{"compound": "reaction Ir(hfac)(CO)2* → Ir(CO)2* + hfac* on Ir(111) precovered with 7.4 Si per nm²", "system": "1.61 nm² cell, hfac: hexafluoroacetylacetonate", "method": "RPBE//rev-vdW-DF2", "remark": "only an estimate, as no saddle converged", "TS energy vs. gas-phase reactant [eV]": 0.44}
{"compound": "reaction Ru(chd)(CO)3* → Ru(CO)3* + chd* on Ru(10-15) precovered with 5.9 O per nm²", "system": "1.69 nm² cell, chd: 1,3-cyclohexadiene", "method": "RPBE//rev-vdW-DF2", "remark": "the barrier may be far too high, as the path may not begin at the reactant's lowest pose; the layer rearranges into a higher form than its reference, and a lower one may exist; the search may have missed a lower arrangement of the layer; DFT didn't follow the whole path", "TS energy vs. gas-phase reactant [eV]": 1.51}